First-principles data

Ta6Cu8Be15 [Fm-3m], (111) surface by r2SCAN meta-GGA => surface energy per unit area 2.72 J/m2